α-Al2O3 in R-3c, Ge on Al's site next to a vacancy of O, net spin 0 μB at charge +3 and 1 μB at charge +2, in a metastable form at charge +2 | HISS (remark: one charge is never the lowest (negative U); the pair isn't bound at some charges; such barriers missed their lab check, and real ones can be far lower) | hole capture barrier E_b (classical, CCD, initial charge state q = +2) 0.51 eV | E_b (Marcus), hole capture, q = +2 0.49 eV
m-HfO2, W_Hf-V_Hf associate, net spin moment: 0 μB for charge 0, 1 μB for charge -1 | DD-r²SCAN (remark: one charge is never the lowest (negative U); the carrier changes its orbital on the way; one vibration describes it poorly; from an extrapolated curve; such barriers missed their lab check, and real ones can be far lower) | E_b,n (classical, CC diagram, q = 0 before capture) 0.00 eV | Marcus activation energy for electron capture by the defect in charge state 0 0.23 eV
diamond cubic Si, As_Si-Ni_i associate, net spin moment: 0 μB for charge +1, 1 μB for charge 0 | HISS (remark: the pair isn't bound at some charges; depends on the cell's size; from an extrapolated curve; such barriers missed their lab check, and real ones can be far lower) | E_b,n (classical, CC diagram, q = +1 before capture) 0.00 eV
4H-SiC, O_C-Sc_Si associate, hk pair with h on the C sublattice and k on the Si sublattice, net magnetic moment 1 μB when the charge is 0 and 0 μB when it is -1 | DD-r²SCAN (remark: such barriers missed their lab check, and real ones can be far lower) | E_b,n (classical, CC diagram, q = 0 before capture) 0.01 eV | Marcus activation energy for electron capture by the defect in charge state 0 0.00 eV | E_b (Marcus), hole capture, q = -1 2.00 eV
beta-Ga2O3, Ca_Ga-V_O associate, 6 O around the Ga site (mean 2.00 Å) and 3 Ga around the O site (mean 1.87 Å), M = 1 μ_B for charge 0, 0 μ_B for charge -1, charge 0 in its metastable form | HISS (remark: one charge is never the lowest (negative U); such barriers missed their lab check, and real ones can be far lower) | E_b,n (classical, CC diagram, q = 0 before capture) 0.11 eV | Marcus activation energy for electron capture by the defect in charge state 0 0.13 eV
monoclinic ZrO2 in P21/c, Se_O, O site with 3 Zr ligands, mean bond length 2.09 Å, net spin moment 1 μB when the charge is +3 and 0 μB when it is +2 | HSE06 (remark: it has rearranged away from the named sites; one charge is never the lowest (negative U); the host also self-traps holes; such barriers missed their lab check, and real ones can be far lower) | hole capture barrier E_b (classical, CCD, initial charge state q = +2) 0.06 eV | E_b (Marcus), hole capture, q = +2 0.04 eV
wurtzite GaN in P63mc, In_Ga-Zn_Ga associate, net spin moment: 1 μB for charge 0, 0 μB for charge -1 | HSE06 (remark: from an extrapolated curve; such barriers missed their lab check, and real ones can be far lower) | hole capture barrier E_b (classical, CCD, initial charge state q = -1) 0.01 eV | E_b (Marcus), hole capture, q = -1 0.00 eV